## the gas-phase abstraction Rh(Me-amd)(CO)2 + NH2 → Rh(CH3NC(CH2)NCH3)(CO)2 + NH3, Me-amd: N,N'-dimethylacetamidinate
ωB97X-D3(BJ) results
partial atomic charge (Hirshfeld) on Rh in product 1: 0.22 e
r_N–H (new bond in product 2): 1.01 Å
Mayer bond order (MBO) of the newly formed N–H bond in the second product: 1.00
net charge on N in the second product from Hirshfeld population analysis: -0.33 e